1. orthorhombic Ir4TeSe5 in P2_12_12, No. 18: r²SCAN+rVV10 ΔE_f -0.28 eV atom⁻¹
2. Tl2Ti2O7 in P21/c: DFT (r2SCAN) ΔE_f -2.16 eV atom⁻¹
3. AgUS3 in C2/m: DFT (r2SCAN) ΔE_f -1.15 eV atom⁻¹
4. triclinic Ga2GeO5 in P-1, No. 2: DFT (r2SCAN) ΔE_f -1.97 eV atom⁻¹
5. V2PdAu2N in P-3m1: DFT (r2SCAN) ΔE_f -0.55 eV atom⁻¹
6. cubic In3ZnN4 in P-43m, No. 215: r²SCAN+rVV10 ΔE_f 0.05 eV atom⁻¹
7. monoclinic VRhO4 in C2/m, No. 12: r²SCAN+U ΔE_f -1.76 eV atom⁻¹
8. orthorhombic CaNaN in Pnma, No. 62: DFT (r2SCAN) ΔE_f -0.48 eV atom⁻¹
9. hexagonal Sc3B4O in P-6m2, No. 187: DFT (r2SCAN) ΔE_f -1.45 eV atom⁻¹
10. rhombohedral Ta4Pb3O13 in R3m, No. 160: DFT (r2SCAN) ΔE_f -2.64 eV atom⁻¹
11. orthorhombic Al2InF7 in Pmc2_1, No. 26: DFT (r2SCAN) ΔE_f -3.46 eV atom⁻¹
12. monoclinic AlBeF5 in C2/c, No. 15: DFT (r2SCAN) ΔE_f -3.71 eV atom⁻¹
13. rhombohedral GeSb2Te in R3m, No. 160: DFT (r2SCAN) ΔE_f -0.02 eV atom⁻¹
14. orthorhombic Be5V2B4 in Fmmm, No. 69: DFT-PBEsol ΔE_f -0.17 eV atom⁻¹
15. orthorhombic BeSrRb2I4Br2 in Cmc2_1, No. 36: DFT (r2SCAN) ΔE_f -1.61 eV atom⁻¹
16. tetragonal GaZn2Nb in P4/mmm, No. 123: DFT (r2SCAN) ΔE_f -0.31 eV atom⁻¹
17. cubic Li3P in Pm-3n, No. 223: r²SCAN+rVV10 ΔE_f -0.72 eV atom⁻¹
18. monoclinic NbYO3 in P2_1, No. 4, NM calculation: r²SCAN+rVV10 ΔE_f -3.38 eV atom⁻¹
19. hexagonal LaTe in P-6m2, No. 187: DFT-PBEsol ΔE_f -1.49 eV atom⁻¹; vs expt.: LaTe (Fm-3m): formation enthalpy = -279.2 kJ/mol, or -1.447 eV/atom (298 K, Knudsen effusion mass spectrometry)
20. Mg2Hg2Te3I2 in I-4m2: rev-vdW-DF2 ΔE_f -0.56 eV atom⁻¹
21. potarite (HgPd): DFT (r2SCAN) ΔE_f -0.22 eV atom⁻¹; vs expt.: formation enthalpy = -0.245 eV/atom
22. orthorhombic SnZnO2 in Pmn2_1, No. 31: r²SCAN+rVV10 ΔE_f -1.48 eV atom⁻¹
23. triclinic LiNa2K3AsP17 in P1, No. 1: hybrid DFT (HSE06) ΔE_f -0.35 eV atom⁻¹
24. orthorhombic Sn3InRbGe2 in Cmc2_1, No. 36: DFT (r2SCAN) ΔE_f -0.14 eV atom⁻¹
25. monoclinic Fe2LiF7 in P2_1/c, No. 14: r²SCAN+U ΔE_f -2.75 eV atom⁻¹
26. ZnBeSiO4 in R3: DFT (r2SCAN) ΔE_f -2.64 eV atom⁻¹
27. cubic Bi2O3 in Fd-3m, No. 227: DFT (r2SCAN) ΔE_f -1.25 eV atom⁻¹; vs expt.: Bi2O3 (P21/c): formation enthalpy = -577 kJ/mol (298 K)
28. trigonal Co3Fe2W2Ti3NaAs6 in P3m1, No. 156: DFT (r2SCAN) ΔE_f -0.49 eV atom⁻¹
29. orthorhombic K4Sr3BiC4O12SF3 in Pmm2, No. 25: rev-vdW-DF2 ΔE_f -2.23 eV atom⁻¹
30. orthorhombic ReVTa in Imma, No. 74: DFT (r2SCAN) ΔE_f -0.33 eV atom⁻¹
31. hexagonal Hg3CrMo2B6P12 in P-62m, No. 189: hybrid DFT (HSE06) ΔE_f -0.31 eV atom⁻¹
32. rhombohedral Zn3Ge2 in R-3c, No. 167: DFT (r2SCAN) ΔE_f 0.20 eV atom⁻¹